Computed values

compound & space group & case & theory & remark & result \\
\hline
Ru(0001)-(2×2) with 0.25 ML of O in hcp sites & - & O atom (bonded to H and C, and to Ru of the surface; donating an H bond to O) of intact adsorbed tBuOH, areal coverage of 0.99 per square nanometer & r²SCAN ΔSCF on r²SCAN+rVV10 geometries & its lab check passed, but had no case like this & core-level O 1s binding energy (from the Fermi level, calibrated to one measured line) 532.55 eV \\
dehydrated a-SiO$_{2}$ surface carrying free OH groups (1.4 per nm²) alongside strained, exposed Si atoms & - & surface Si atom (bonded to 4 O, and to N of the adsorbate; 1.5 Å below the adsorbate-free surface's top heavy atom) beside intact adsorbed imidazole, areal coverage of 0.69 per square nanometer & r²SCAN+rVV10 & one small patch, and a learned potential made the glass; the surface is metastable, as it has a lower form & shortest bond length Si-O 1.69 Å; longest bond length Si-O 1.74 Å; bond length Si-N (to the adsorbate) 1.87 Å \\
clean Ir(111) surface & - & surface Ir atom (bonded to 9 Ir, and to Cl and Ta of the adsorbate; 0.1 Å above the adsorbate-free surface's top heavy atom; one of 2 alike) beside intact adsorbed TaCl5, areal coverage of 0.98 per square nanometer & RPBE ΔSCF on r²SCAN+rVV10 geometries & its lab check passed, but had no case like this & core-level Ir 4f7/2 binding energy (from the Fermi level, calibrated to one measured line) 60.55 eV; core-level Ir 4f7/2 binding-energy shift (relative to the substrate's own line) -0.26 eV \\
Cl on O's site in a stack of orthorhombic Hf0.5Zr0.5O2 between W(001) electrodes with 6.0 more O per nm² & - & 1.5 Å from the terminating plane of the electrode at interface 1, local bonding 1 W + 2 Zr, density per area 7.5×10¹³ cm⁻² & r2SCAN & one site in one model; the defect moves or rebonds away from this site; only its sign was checked against measurements & shift of the electron barrier (positive if the effective work function rises) -0.01 eV \\
CCC adsorbed on Mo(321) & - & - & rev-vdW-DF2 & - & net Bader charge on the adsorbate -2.18 e; work function change on adsorption (one adsorbate per 1.11 nm²) 0.12 eV; highest harmonic wavenumber of the adsorbate 1091 cm-1 \\
F atom elimination from OsOF$_{2}$ upon gas-phase electron capture to leave the OsOF⁻ anion & - & - & PBE0-D3(BJ)//ωB97X-D3(BJ) & not checked against measurements & thermochemical threshold energy at 0 K 2.10 eV \\
TiSi$_{2}$ & Fddd, #70 & random distribution of interstitial hydrogen, 11.9 defects per 100 lattice sites, static lattice, directionally averaged & r²SCAN + Kubo-Greenwood on PBEsol geometries & not checked against measurements; the extrapolation to zero broadening is over 20% unsure & residual resistivity 17.4 μΩ cm; residual resistivity per defect concentration 1.5 μΩ cm per % of sites \\
diamond cubic Si & - & defect pair of F in an interstitial position and an Au substitutional ($\mathrm{F_{i}}$–$\mathrm{Au_{Si}}$), total magnetization (μB): 1 for q = +1, 2 for q = 0 & DD-r²SCAN & it has rearranged away from the named sites; the spin is unsure; such values missed their lab check & vertical emission energy if radiative (electron capture at charge +1) 0.71 eV; vertical photoionization energy (electron release from charge 0) 0.91 eV; vertical emission energy if radiative (hole capture at charge 0) 0.24 eV; vertical photoionization energy (hole release from charge +1) 0.44 eV \\
amorphous InGaZnO4 & - & O atom (bonded to 2 In, 1 Ga and 1 Zn; 3.31 Å from the defect) at an O vacancy holding two H (charge 0; as two H on metals; the missing O was bonded to 3 In and 1 Ga; nearest metals Ga at 1.7 Å, In at 2.1 Å, In at 2.3 Å, In at 2.6 Å and Zn at 3.4 Å) & r2SCAN & such values missed their lab check; a learned potential made the glass & quadrupole coupling C_Q of ¹⁷O 2.27 MHz; field-gradient asymmetry η 0.73 \\
tetragonal (P42/nmc) Hf0.5Zr0.5O2 with In on 12.5% of the cation sites and Ta on 12.5% of the cation sites & - & stress-free, one quasi-random Hf12Zr12In4Ta4O64 cell & PBEsol & the same calculation in r2SCAN+rVV10 missed its lab check & energy relative to the polar Pca21 phase 38.9 meV per formula unit \\
originally bare m-HfO$_{2}$($\bar{1}$11) slab with 3.1 S atoms/nm² substituted on O sites & - & reaction O(surface) + H2S(g) → S(surface) + H2O(g), in-plane supercell area: 1.31 nm2 & HSE06//r²SCAN+rVV10 & not checked against measurements & mean reaction energy (from zero up to this coverage) -0.19 eV; mean reaction energy (from 1.5 per nm² up to this coverage) 0.05 eV \\
antipolar orthorhombic (Pbca) ZrO2 with Lu on 6.25% of the cation sites and Ta on 6.25% of the cation sites & - & stress-free, one quasi-random Zr28Lu2Ta2O64 cell & HSE06 on r²SCAN+rVV10 geometries & not checked against measurements & energy relative to the polar Pca21 phase -7.8 meV per formula unit \\
gaseous tert-butylhydrazine (tBuNHNH2) & - & N atom (bonded to H, N and C), molecule in vacuo & HSE06 ΔSCF on r²SCAN+rVV10 geometries & - & core-level N 1s binding energy (from the vacuum level, calibrated to one measured line) 405.18 eV; core-level N 1s binding-energy shift (relative to N bonded to 3 H in gaseous NH3) -0.34 eV \\
CuAl2 & I4/mcm & neutral Al vacancy, removed Al referred to the pure element & r2SCAN & not checked against measurements & defect formation energy 1.35 eV \\
third intermediate in the aqueous cleavage of the Ge-O bond of GeCl2(OH)-OGeH3 (a cluster model of GeO2) by acid hydrolysis with H3O⁺ & - & 3 further explicit waters, etchant at 1 mol/L, associative path; at this point: adduct & ωB97M-V/SMD//B3LYP-D4 & - & Ge-O Wiberg bond order (bond to the leaving group) 0.43; intrinsic atomic orbital charge on the central Ge 1.45 e; intrinsic atomic orbital charge on the leaving O -0.77 e \\
Si-for-Co substitution at the CSL interface of B20 CoSi(001) and TiN(111) (Ti-terminated) & - & 1.15 nm² per antisite atom, 6:15 surface unit cells, rotation angle 0°, misfit strains of 1.5% and -2.4% taken up by TiN & PBEsol & not checked against measurements; an idealized interface, with no sites tried inside the TiN; the interface was relaxed in a higher electronic state & segregation energy from a substitutional site in bulk CoSi (negative if bound) (most stable site) -2.09 eV \\
hydroxylated monoclinic ZrO$_{2}$(001), with 7.5 bridging OH per nm² & - & etch step *Zr + *OH + HF(g) → *Zr-F + H2O(g) (HF turning OH into H2O), in-plane supercell area: 1.07 nm2 & r²SCAN+rVV10 & - & Zr-F distance at the transition state (a bond that the reaction forms) 2.49 Å; O-H distance at the transition state (a bond that the reaction forms) 1.31 Å; F-H distance at the transition state (a bond that the reaction breaks) 1.05 Å; O-Zr distance at the transition state (a bond that the reaction breaks, shorter of two) 2.17 Å; O-Zr distance at the transition state (a bond that the reaction breaks, longer of two) 2.43 Å; lower bound on the transition state's imaginary frequency 64 cm-1 \\
reaction between adsorbed H$_{2}$O and one oxygen adatom giving 2 surface-bound OH species on the silicon-terminated (111) face of NiSi$_{2}$ & - & - & RPBE//rev-vdW-DF2 & not checked against measurements & reaction energy (each species adsorbed separately) -1.89 eV \\
(01$\bar{1}$2) surface of InF$_{3}$ & - & reaction In* + 3 F* + HBr(g) → In vacancy + InF2Br(g) + HF(g) at a top In atom (originally bonded to 6 F), in-plane supercell area: 1.17 nm2 & RPBE//r²SCAN+rVV10 & r2SCAN+rVV10 missed its lab check on which materials etch & overall reaction energy per atom removed 2.51 eV \\
gas-phase reaction Zr(NEt2)4 → Zr(NHEt)(NEt2)3 + C2H4 & - & - & ωB97M(2)//PBE0-D3(BJ) & not checked against measurements & reaction enthalpy at 298 K 75.6 kJ/mol \\
unsupported 2-cation-layer (010) slab cleaved from ferroelectric o-Hf$_{0.5}$Zr$_{0.5}$O$_{2}$ (Pca21) & - & polarization along c, alternating Hf and Zr planes, 2 O per 27 Å² cell on each surface replaced by 2 F each & r²SCAN+rVV10 & not checked against measurements; it may have no barrier to the lower form; only metastable & surface stress along the cell's 5.06 Å edge (positive if tensile) -0.68 N/m; surface stress perpendicular to the cell's 5.06 Å edge (positive if tensile) 0.12 N/m; magnitude of the shear surface stress along the cell's 5.06 Å edge 0.10 N/m \\
N(CH$_{3}$)$_{2}$* → CH$_{3}$NCH$_{2}$* + H* on Si-terminated HfSi(210) (b < c < a) & - & - & harmonic transition-state theory on rev-vdW-DF2 & this method missed its lab check on barriers & log10 of the forward rate constant in s⁻¹ (200 °C) 4.3; log10 of the forward rate constant in s⁻¹ (300 °C) 5.6; log10 of the forward rate constant in s⁻¹ (400 °C) 6.6; log10 of the backward rate constant in s⁻¹ (300 °C, per site at unit coverages) 7.6 \\
gaseous C2F2 & - & name: difluoroacetylene & binary-encounter-Bethe (BEB) theory on Hartree-Fock orbitals with an ωB97M-V threshold & not checked against measurements & total electron-impact ionization cross section at 12 eV 0.130 Å²; total electron-impact ionization cross section at 15 eV 0.631 Å²; total electron-impact ionization cross section at 20 eV 1.31 Å²; total electron-impact ionization cross section at 30 eV 2.75 Å²; total electron-impact ionization cross section at 50 eV 4.39 Å²; total electron-impact ionization cross section at 70 eV 5.02 Å² \\
antipolar orthorhombic (Pbca) Hf0.5Zr0.5O2 with Ga on 6.25% of the cation sites and compensating vacancies on 1.56% of the O sites & - & clamped to the polar phase's (001) plane at +2% biaxial strain, in its own lowest orientation, one quasi-random Hf15Zr15Ga2O63 cell & PBEsol & not checked against measurements & shortest edge of the pseudocubic cell 4.920 Å; middle edge of the pseudocubic cell 5.123 Å; longest edge of the pseudocubic cell 5.340 Å \\